Computed values

| formula | space group | system | method | remark | defect formation energy [eV] |
|---|---|---|---|---|---|
| C2HfSi | R3m | neutral interstitial hydrogen atom, pure-element reservoirs, 28-atom supercell | rSCAN | doubtful: it includes the strain energy of another functional's geometry | 0.9 |
| AgTi2 | I4/mmm | neutral silver on the titanium site, 27-atom host supercell, Ag-rich regime | DFT-PBE | - | 0.6 |